{"formula": "Nb3Co3Pt2", "sg": "#25", "xc": "DFT-PBEsol", "energy of formation [eV per atom]": -0.20}